Calculated properties

When an ordered monolayer of the phosphonic acid C6H6F9O3P (R-PO(OH)2 → RPO3H* + H*, R = 1H,1H,2H,2H-perfluorohexyl, H* on a surface anion) on bare monoclinic ZrO2(-111) is calculated with optB88-vdW on rev-vdW-DF2 geometries (remark: not checked against measurements; a small difference, which magnifies errors; at one density or more, protons moved, so the layer isn't quite the equation's product), the energy change per molecule added on taking the packing density from 2.25 to 3.38 per nm² (negative if energy is released) is -3.1 eV. When an ordered monolayer of the aminosilane C16H37NSi (O-H* + R-SiMe2(NMe2) → O-SiMe2R* + HNMe2, R = dodecyl) on hydroxylated rutile SnO2(110), with 4.7 terminal OH and 4.7 bridging OH per nm² is calculated with r2SCAN+rVV10 on rev-vdW-DF2 geometries (remark: not checked against measurements; sensitive to the slab's thickness; a small difference, which magnifies errors), the energy change per molecule added on taking the packing density from 2.33 to 3.11 per nm² (negative if energy is released) is -0.2 eV. We ran BEEF-vdW on rev-vdW-DF2 geometries on an ordered monolayer of the phosphonic acid C8H19O3P (R-PO(OH)2 → RPO3H* + ½ H2, R = octyl) on Al(111) (clean surface) (remark: not checked against measurements; a thicker slab binds a little more weakly; a small difference, which magnifies errors) and found that its energy change per molecule added on taking the packing density from 3.63 to 4.15 per nm² (negative if energy is released) is -2.5 eV and its energy change per molecule added on taking the packing density from 4.15 to 4.84 per nm² (negative if energy is released) is -1.4 eV. When an ordered monolayer of the thiol C6H5F9S (R-SH → RS* + H*, R = 1H,1H,2H,2H-perfluorohexyl, H* on a surface anion) on clean anatase TiO₂(101) surface is calculated with rev-vdW-DF2 (remark: not checked against measurements; a small difference, which magnifies errors; at one density or more, protons moved, so the layer isn't quite the equation's product), the energy change per molecule added on taking the packing density from 2.07 to 2.58 per nm² (negative if energy is released) is -1.3 eV and the energy change per molecule added on taking the packing density from 2.58 to 3.45 per nm² (negative if energy is released) is -1.1 eV. When an ordered monolayer of the sulfonic acid C4H10O3S (R-SO3H → RSO3* + ½ H2, R = butyl) on Cu(100) (clean surface) is calculated with BEEF-vdW on rev-vdW-DF2 geometries (remark: not checked against measurements; a small difference, which magnifies errors), the energy change per molecule added on taking the packing density from 3.94 to 4.51 per nm² (negative if energy is released) is -0.9 eV and the energy change per molecule added on taking the packing density from 4.51 to 5.26 per nm² (negative if energy is released) is 0.6 eV. We ran optB88-vdW on rev-vdW-DF2 geometries on an ordered monolayer of the thiol C11H22S (R-SH → RS* + ½ H2, R = undec-10-enyl) on Ag(111) (clean surface) (remark: not checked against measurements; without the metal adatoms that real thiolates bind; a small difference, which magnifies errors) and found that its energy change per molecule added on taking the packing density from 3.97 to 4.63 per nm² (negative if energy is released) is -2.1 eV and its energy change per molecule added on taking the packing density from 4.63 to 5.56 per nm² (negative if energy is released) is -1.2 eV.